Q: What does rev-vdW-DF2 give for the surface reaction Ta(N(CH3)2)5(ads) → Ta(N(CH3)2)4(ads) + N(CH3)2(ads) on Al3Ta(110) with Al termination?
A: The TS Ta···N distance (bond cleavage) is 3.03 Å, the modulus of the imaginary harmonic frequency of the transition structure on a rigid slab is 63 cm^-1, the q_Bader(ads) at the TS is -1.43 e and the zero-point energy correction to the forward activation energy is 0.12 eV.

Q: What does rev-vdW-DF2 give for the fragmentation Ta(NH)F(a) → TaF(a) + NH(a) on (10-11)-oriented ε-TaN with nitrogen termination (remark: the saddle has no imaginary mode on a rigid slab)?
A: The TS Ta···N distance (bond cleavage) is 3.18 Å, the q_Bader(ads) at the TS is -0.28 e and the zero-point energy correction to the forward activation energy is -0.02 eV.

Q: What does rev-vdW-DF2 give for the reaction Ta(N(CH3)2)2* + H* → Ta(N(CH3)2)* + HN(CH3)2* on Si-terminated TaSi2(10-12)?
A: The TS Ta···N distance (bond cleavage) is 3.64 Å, the N-H bond length in the transition state (forming bond) is 1.59 Å, the modulus of the imaginary harmonic frequency of the transition structure on a rigid slab is 828 cm^-1, the q_Bader(ads) at the TS is -0.13 e and the zero-point energy correction to the forward activation energy is -0.08 eV.